Calculated properties

Within HSE06, C_P (next to 3 Al and 1 Ga) in Ga5Al3N6P2 (No. 8) (1 in every 4 substituted) (remark: doubtful: it includes the strain energy of another functional's geometry) is found to have a substitution energy E_sub of 0.58 eV.

Ti_V in HfVS4 (No. 164) (1 in every 6 substituted) was studied in SevenNet-0 (machine-learned potential) (remark: doubtful: it includes the strain energy of another functional's geometry), where its substitution energy E_sub equals -1.68 eV.

Within PET-OMat-S (machine-learned potential), Sb substituting for Nb in Zr3NbTe8 (R-3m) (1 in 4) (remark: doubtful: it includes the strain energy of another functional's geometry) is found to have a substitution energy E_sub of 1.45 eV.

Within MACE-MPA-0 (machine-learned potential), Ag_Pt in L1₁-ordered PtCu (1 in every 16 substituted) is found to have a substitution energy E_sub of 0.81 eV.

Within vdW-DF-cx, Se_V in zircon-type lanthanum vanadate (1 in every 8 substituted) (remark: doubtful: it includes the strain energy of another functional's geometry) is found to have a substitution energy E_sub of 8.08 eV.

Within r2SCAN, Sn substituting for Pd (4-fold site) in Pd2Si (P31m) (1 in 18) is found to have a substitution energy E_sub of 3.37 eV.

Mo_Ti (site 1 of 7) in Ti7WC6N2 (No. 6) (1 in every 14 substituted) was studied in PET-OMAD-S (machine-learned potential), where its substitution energy E_sub equals 1.91 eV.

Within r2SCAN, Hf_Ti (5-fold site) in Ti3SiO8 (No. 8) (1 in every 9 substituted) (remark: doubtful: the cell isn't fully relaxed) is found to have a substitution energy E_sub of -0.42 eV.